Simulation summary

PBEsol run on 180° domain wall parallel to (11-20) in ZnO (wurtzite, P6_3mc), armchair inversion domain wall, biaxial strain of +4% normal to the polar axis (remark: not checked against measurements) finished: areal energy density of the domain wall = 135.8 mJ/m², ΔE‡ for a one-step displacement of the whole domain wall, per wall area = 69.2 mJ/m², polarization change across the domain wall = 137.0 μC cm⁻²